Computed values

Calculations on MoCl5 adsorbed on a full inhibitor layer of acetic acid (bound by AcOH + NH2* → C2H3O2* + NH3; 4.3 per nm²) on amorphous Si3N4 with 4.3 NH2 and 4.3 NH per 100 Å² of surface (1.16 nm² cell, gas at 10 Pa) with transition-state theory on rev-vdW-DF2//r²SCAN+rVV10 (remark: not checked against measurements; one patch of a glass that a learned potential made; the slab has a lower form; with estimated vibrations) yield a log10 of the equilibrium fractional coverage by the intact molecule, ignoring reactions (400 °C) of -9.9.
Calculations on an F atom (bonded to W, and to Hf of the surface; one of 2 alike) of intact adsorbed WF6 on bare monoclinic-phase HfO2 (-111) substrate (coverage 0.76 per nm²) with r²SCAN ΔSCF on r²SCAN+rVV10 geometries (remark: not checked against measurements; at best metastable, as a reacted form is lower) yield a core-level F 1s binding-energy shift (relative to F bonded to W in gaseous WF6) of -3.14 eV, an initial-state part of the F 1s shift (relative to F bonded to W in gaseous WF6) of -1.90 eV and a final-state (screening) part of the F 1s shift (relative to F bonded to W in gaseous WF6) of -1.24 eV.
With PBEsol ΔSCF on r²SCAN+rVV10 geometries, we obtain for a Cl atom (in Cl4Mo; bonded to Mo; one of 2 alike) of the adsorbed product of the step O-H* + MoCl5 → O-MoCl4* + HCl on α-cristobalite SiO2(101) with 4.9 single silanols per nm² (coverage 0.61 per nm²) (remark: not checked against measurements; the product may have lower forms) a core-level Cl 2p3/2 binding-energy shift (relative to Cl bonded to H in gaseous HCl) of -2.02 eV.
With vdW-DF2, we obtain for Sn(NMe2)4 adsorbed on TiN(111), with a full layer of O in the places of the next N (coverage 1.08 per nm², intact) (remark: an idealized termination; a bond of the surface opens) a shortest bond from adsorbate N to surface Ti of 2.34 Å.
With HSE, we obtain for the Ge_C defect in zinc-blende carborundum (charge +2, 2 unpaired electrons) (remark: rough, as its electronic state depends on the k-points) a distance from Ge to Si (the nearest Si) of 2.22 Å, a stretching force constant between Ge and Si (the nearest Si) of 15.0 eV/Å², a distance from Ge to Si (the 2nd to 4th nearest Si) of 2.23 Å and a stretching force constant between Ge and Si (the 2nd to 4th nearest Si) of 11.7 eV/Å².
Calculations on an O atom (bonded to 4 In; 3.60 Å from the defect) at an O vacancy (charge +2; the missing O was bonded to 1 In and 2 Ga; nearest metals Ga at 1.9 Å, Ga at 2.2 Å, In at 2.7 Å, Ga at 3.2 Å and Zn at 3.5 Å) in amorphous InGaZnO4 of low density (5.24 g/cm³) with LAK on r²SCAN geometries (remark: such values missed their lab check; a learned potential made the glass) yield a quadrupole coupling C_Q of ¹⁷O of 0.90 MHz.
Calculations on the initial uptake of Mo(C6H6)2 after the inhibitor butanethiol (100 Pa; a layer with a one-molecule gap in each cell wherever it stays) on bare TiN(100) surface versus an amorphous SiO2 surface with 4.1 OH per nm² (precursor at 10 Pa) with transition-state theory on optB88-vdW//r²SCAN+rVV10 (no better than guessing on published processes) (remark: r2SCAN+rVV10 missed its lab check on sticking probabilities; first steps on ideal surfaces, not a film's selectivity; one patch of a glass that a learned potential made; the limits are for a further step that takes 1 s or no time; the slab has a lower form; this approach missed its lab check on selectivity; uptake on SiO2 may be too low; uptake on TiN(100) is rough) yield a lower limit of log10 of the uptake rate on TiN(100) over that on SiO2 (150 °C) of -38.1, a lower limit of log10 of the uptake rate on TiN(100) over that on SiO2 (250 °C) of -31.2, a lower limit of log10 of the uptake rate on TiN(100) over that on SiO2 (350 °C) of -26.2, a upper limit of log10 of the uptake rate on TiN(100) over that on SiO2 (150 °C) of -34.7, a upper limit of log10 of the uptake rate on TiN(100) over that on SiO2 (250 °C) of -25.5 and a upper limit of log10 of the uptake rate on TiN(100) over that on SiO2 (350 °C) of -19.1.
With GGA-PBEsol, we obtain for Mo self-diffusion along the Σ9 (221)[1-10] symmetric tilt grain boundary in bcc Mo (remark: the same calculation in r2SCAN missed its lab check) a migration barrier of the Mo vacancy (along [1-10]) of 0.06 eV, a migration barrier of the Mo vacancy (along [11-4]) of 1.56 eV, a migration barrier of the Mo self-interstitial (along [1-10]) of 0.72 eV and a migration barrier of the Mo self-interstitial (along [11-4]) of 1.54 eV.